amorphous In-Ga-Zn oxide (In:Ga:Zn = 1:1:2), In atom (bonded to 6 O at 2.08 to 2.27 Å), defect-free, quenched sample 1
functional: r²SCAN with semicore states
remark: such values missed their lab check, which had only other elements; a learned potential made the glass
C_Q(¹¹⁵In): -177 MHz

ZrIr (#63)
functional: PBEsol + Boltzmann transport
remark: the same calculation in r2SCAN missed its lab check
ρ_ph along the a axis at 295 K: 7.94 μΩ·cm
phonon-limited electrical resistivity along b at 295 K: 40.0 μΩ·cm
phonon-limited electrical resistivity along c at 295 K: 15.0 μΩ·cm
directionally averaged electron-phonon resistivity at 295 K: 13.8 μΩ·cm

formation of the PF3⁺ fragment ion via e⁻ + Au(PF3) → Au + PF3⁺ + 2e⁻ in the gas phase
functional: PBE0-D3(BJ)//ωB97X-D3(BJ)
remark: not checked against measurements
thermochemical onset at 0 K: 12.00 eV

native oxide of Co metal (wurtzite CoO(0001) model, 5.7 bridging OH groups per nm²), reaction Ru(EtCp)2 → C14H17Ru* + H* (by C-H scission; Ru(EtCp)2 = bis(ethylcyclopentadienyl)ruthenium) at a full inhibitor layer of aniline (bound by aniline + OH* → C6H6N* + H2O; 3.6 per nm²), 1.40 nm² supercell
functional: rev-vdW-DF2//r²SCAN+rVV10
remark: not checked against measurements; an unconfirmed saddle; this method nearly closes the oxide's gap
saddle-point energy relative to the isolated reactants: 1.07 eV
surface reaction barrier starting from the adsorbed state: 1.68 eV
TS energy on the inhibited surface relative to that on the uninhibited surface, each at its best site: 0.87 eV

first transition state in the aqueous cleavage of the Ge-H bond of GeH(GeH3)(OH)-H (a cluster model of germanium) by OH⁻, 3 further explicit waters, etchant at 1 mol/L, associative path; at this point: Ge-O forms and H transfer
functional: ωB97M-V/SMD//B3LYP-D4
Ge(central)–H(leaving) Wiberg index: 0.93
intrinsic atomic orbital partial charge on the central germanium atom: 0.69 e
IAO charge on the leaving H: -0.12 e
Ge-O WBO (bond being formed): 0.13

the gas-phase abstraction Ru(EtCp)(dmpd) + H → Ru(cyclo[C(CH2CH2)CHCHCHCH])(dmpd) + H2, dmpd: 2,4-dimethylpentadienyl
functional: ωB97M-V//ωB97X-D3(BJ)
Eckart transmission coefficient for the highest-energy transition state at 100 °C: 1.6
Eckart transmission coefficient for the highest-energy transition state at 200 °C: 1.4
Eckart transmission coefficient for the highest-energy transition state at 300 °C: 1.3
Eckart transmission coefficient for the highest-energy transition state at 400 °C: 1.2

F-transfer step from adsorbed CF2 to the Cu(111) surface, CF2* → CF* + F*
functional: rev-vdW-DF2
remark: this method missed its lab check
forward barrier E_a,fwd, referenced to the adsorbed reactant: 0.69 eV

clean CoSi2(111) surface with Si–Co–Si trilayer termination, C atom (bonded to 3 H and Pt; 5.5 Å above the adsorbate-free surface's top heavy atom; one of 2 alike) of intact adsorbed Pt(MeCp)Me3, at a coverage of 0.91/nm²
functional: r²SCAN ΔSCF on r²SCAN+rVV10 geometries
remark: not checked against measurements; a charge-transfer final state, so the main line may lie higher
ΔBE(C 1s) vs. C bonded to 3 H and Pt in MeCpPtMe3(g), after adding the work function Φ of the adsorbate-free surface: 0.32 eV
final-state (screening) part of the C 1s shift (relative to C bonded to 3 H and Pt in gaseous Pt(MeCp)Me3, after adding the adsorbate-free surface's work function): -1.49 eV

Si_Ta in a-Ta50C25N25, mean of the per-site values
functional: PBEsol on r²SCAN geometries
remark: not checked against measurements; a learned potential made the glass
energy of substitution with Si and Ta chemical potentials taken from the bulk elements: 2.04 eV

monoclinic Hf0.5Zr0.5O2 (P21/c) alloyed with Gd and Ta at 6.25% and 6.25% of the metal sites, respectively, stress-free, Hf14Zr14Gd2Ta2O64 SQS supercell, one configuration
functional: HSE06
remark: not checked against measurements
pseudocubic short-axis length: 5.154 Å
second-longest pseudocubic lattice parameter: 5.197 Å
longest pseudocubic lattice parameter: 5.329 Å

monoclinic HfO2 (P21/c), Si on Hf's site next to interstitial O, charge +1, spin 1/2, about C1 symmetry, nucleus: Hf with 7 O at 2.05 to 2.21 Å, 2.98 Å from the atom with the most spin
functional: HSE06
Voronoi spin population of the atom: 0.002 electrons
p-projected spin magnetization within the atom's PAW sphere: 0.001 electrons

first intermediate in the aqueous cleavage of the Si-O bond of Si(OH)3-OAl(OH)2(H2O) (a cluster model of a silicate of Al) by water (helped by H3PO4), 3 further explicit waters, etchant at 1 mol/L, associative path; at this point: adduct
functional: B3LYP-D4/C-PCM
distance between the central Si and the leaving O: 1.612 Å

polar orthorhombic (Pca21) Hf0.5Zr0.5O2 with La on 6.25% of the cation sites, Ti on 3.12% of the cation sites and compensating vacancies on 1.56% of the O sites, stress-free, one quasi-random Zr15Hf14La2TiO63 cell
functional: r²SCAN
average clamped static dielectric constant: 26.1
static k value along the long a-axis at fixed strain: 22.5
ε_b at fixed strain (static): 27.5
ε_33^S (static, polar axis c): 28.4

a-ZrO2, one Kr atom, transition state at a single cell's bottleneck: centre to nearest atom of the empty glass 1.68 Å, ring composition 5 Zr and 5 O, shortest guest–glass separation Kr···O 2.55 Å
functional: r²SCAN+rVV10
remark: a learned potential made the glass; bonds of the glass change; a lower path may be missing
rigid-host harmonic ω_max of the guest: 220 cm⁻¹
2nd highest harmonic frequency from the guest-only partial Hessian: 200 cm⁻¹

SiCl3OC(CH3)(CHC(CH3)(O)) adsorbed on Ru/Si-terminated CsCl-type RuSi(110)
functional: detailed balance with unit sticking on optB88-vdW//rev-vdW-DF2
remark: the same calculation in rev-vdW-DF2 missed its lab check on binding energies; a lower, chelated state may have been missed
common logarithm of the desorption rate coefficient k_des in s⁻¹ at 200 °C: 6.0
common logarithm of the desorption rate coefficient k_des in s⁻¹ at 300 °C: 8.4
common logarithm of the desorption rate coefficient k_des in s⁻¹ at 400 °C: 10.0

Cu2O(100) with 5.6 bridging OH per nm² (a model of copper's native oxide), reaction C2H5O* + H2 → EtOH + H* at a full inhibitor layer of ethanol (bound by EtOH + OH* → C2H5O* + H2O; 5.6 per nm²), 1.43 nm² cell
functional: rev-vdW-DF2//r²SCAN+rVV10
remark: r2SCAN+rVV10 missed its lab check on layers' densities and losses; the gaseous product is hardly bound there
reaction energy before product desorption, relative to the separated reactants: 0.72 eV